Calculated properties

With harmonic transition-state theory on r2SCAN+rVV10//rev-vdW-DF2, we obtain for the reaction Ru(EtCp)2* → Ru(cyclo[C(CHCH3)CHCHCHCH])(EtCp)* + H* on Ru(0001) precovered with 5.0 H per nm² (1.59 nm² surface supercell) (remark: the same calculation in rev-vdW-DF2 missed its lab check on clean surfaces' barriers; the search may have missed a lower arrangement of the layer; any barrier to entering the layer is left out; may be too fast, as any rise to the separated fragments isn't counted) a log10 of the reactive sticking coefficient at 300 °C, neglecting site blocking by the layer of 0.0.
Calculations on the reaction Rh(C2H4)2(Cp)* → Rh(C2H4)(Cp)* + C2H4* on Rh(111) precovered with 1.3 (Cp) per nm² (1.57 nm² surface supercell) with harmonic transition-state theory on rev-vdW-DF2 (remark: this method missed its lab check on clean surfaces' barriers; any barrier to entering the layer is left out; may be too fast, as any rise to the separated fragments isn't counted) yield a log10 of the reactive sticking coefficient at 300 °C, neglecting site blocking by the layer of -1.8.
Calculations on the reaction MoH2Cp2* → MoHCp2* + H* on Mo(110) precovered with 1.1 (Cp) per nm² (1.75 nm² surface supercell) with harmonic transition-state theory on rev-vdW-DF2 (remark: this method missed its lab check on clean surfaces' barriers; the barrier may be far too high, as the path may not begin at the reactant's lowest pose; only an estimate, as no saddle converged; may be too fast, as any rise to the separated fragments isn't counted) yield a log10 of the reactive sticking coefficient at 300 °C, neglecting site blocking by the layer of 0.0.